Crystal, Symmetry, lab value, Theory, Result
BCu2InS4, "I-4, #82", -, r2SCAN, strongest Raman line 325 cm-1; strongest Raman line percent of area 49; strongest Raman line efficiency 4400 ×10⁻⁹ per cm per sr; total Raman efficiency 9000 ×10⁻⁹ per cm per sr; mean electronic permittivity 7.72
O5Pb2S, "C2/m, #12", -, r2SCAN, strongest Raman line 151 cm-1; strongest Raman line percent of area 28; strongest Raman line efficiency 200 ×10⁻⁹ per cm per sr; total Raman efficiency 740 ×10⁻⁹ per cm per sr; mean electronic permittivity 3.81
CdInPSe, "R3m, #160", -, r²SCAN+rVV10 and r²SCAN, strongest Raman line 307 cm-1; strongest Raman line percent of area 54; strongest Raman line efficiency 660 ×10⁻⁹ per cm per sr; total Raman efficiency 1200 ×10⁻⁹ per cm per sr; mean electronic permittivity 8.17
Rb3V5O14, P31m, -, r2SCAN, strongest Raman line 710 cm-1; strongest Raman line percent of area 13; strongest Raman line efficiency 330 ×10⁻⁹ per cm per sr; total Raman efficiency 2600 ×10⁻⁹ per cm per sr; mean electronic permittivity 4.03
wurtzite CdTe, P63mc, CdTe (phase not stated): electronic permittivity = 7.2 (80 K), r²SCAN+rVV10 and r²SCAN, strongest Raman line 141 cm-1; strongest Raman line percent of area 39; strongest Raman line efficiency 100 ×10⁻⁹ per cm per sr; total Raman efficiency 250 ×10⁻⁹ per cm per sr; mean electronic permittivity 7.28
beta-NaFeO2-type GaLiSe2, -, -, r2SCAN, strongest Raman line 165 cm-1; strongest Raman line percent of area 46; strongest Raman line efficiency 730 ×10⁻⁹ per cm per sr; total Raman efficiency 1600 ×10⁻⁹ per cm per sr; mean electronic permittivity 5.28
CdSe2Zn, "Cm, #8", -, r²SCAN+rVV10 and r²SCAN, strongest Raman line 50 cm-1; strongest Raman line percent of area 42; strongest Raman line efficiency 200 ×10⁻⁹ per cm per sr; total Raman efficiency 480 ×10⁻⁹ per cm per sr; mean electronic permittivity 6.50
Zr3TiO8, I-42m, -, r2SCAN, strongest Raman line 307 cm-1; strongest Raman line percent of area 32; strongest Raman line efficiency 380 ×10⁻⁹ per cm per sr; total Raman efficiency 1200 ×10⁻⁹ per cm per sr; mean electronic permittivity 5.25
AsO2, "Pnma, #62", -, r²SCAN+rVV10 and r²SCAN, strongest Raman line 578 cm-1; strongest Raman line percent of area 29; strongest Raman line efficiency 270 ×10⁻⁹ per cm per sr; total Raman efficiency 930 ×10⁻⁹ per cm per sr; mean electronic permittivity 3.51
B10CaLa2O19, "C2, #5", -, r2SCAN, strongest Raman line 119 cm-1; strongest Raman line percent of area 8; strongest Raman line efficiency 7.6 ×10⁻⁹ per cm per sr; total Raman efficiency 96 ×10⁻⁹ per cm per sr; mean electronic permittivity 2.96
Ni2Sc, "Fd-3m, #227", -, r2SCAN, strongest Raman line 248 cm-1
columbite MgNb2O6, -, -, r2SCAN, strongest Raman line 904 cm-1; strongest Raman line percent of area 24; strongest Raman line efficiency 370 ×10⁻⁹ per cm per sr; total Raman efficiency 1600 ×10⁻⁹ per cm per sr; mean electronic permittivity 4.56
GeIrV, "F-43m, #216", -, r2SCAN, strongest Raman line 219 cm-1; strongest Raman line percent of area 52; strongest Raman line efficiency 8000 ×10⁻⁹ per cm per sr; total Raman efficiency 15000 ×10⁻⁹ per cm per sr; mean electronic permittivity 25.39
AlK6Na3Sb4, "P63/mmc, #194", -, r²SCAN+rVV10 and r²SCAN, strongest Raman line 61 cm-1; strongest Raman line percent of area 35; strongest Raman line efficiency 1300 ×10⁻⁹ per cm per sr; total Raman efficiency 3700 ×10⁻⁹ per cm per sr; mean electronic permittivity 6.22
Cu2S4SiZn, "Pmn21, #31", -, r2SCAN, strongest Raman line 383 cm-1; strongest Raman line percent of area 34; strongest Raman line efficiency 1300 ×10⁻⁹ per cm per sr; total Raman efficiency 3700 ×10⁻⁹ per cm per sr; mean electronic permittivity 6.69
SrPtTeO6, P312, -, r2SCAN, strongest Raman line 676 cm-1; strongest Raman line percent of area 60; strongest Raman line efficiency 510 ×10⁻⁹ per cm per sr; total Raman efficiency 860 ×10⁻⁹ per cm per sr; mean electronic permittivity 4.06